Simulation summary

[HSE06-D3(BJ)] α-cristobalite SiO₂(101) with a single-silanol density of 4.9 nm⁻², band of the bend of OH bonded to Si (mixed with the rock of CH3 bonded to Si; Si-O stretch of OH bonded to Si; 2 modes per cell) at the reacting site after the step O-H* + SiMe3(NMe2) → O-SiMe3* + HNMe2, 1.6 nm² cell (remark: not checked against measurements; the product may have lower forms): infrared intensity (per cell, field normal to the surface) = 200 km/mol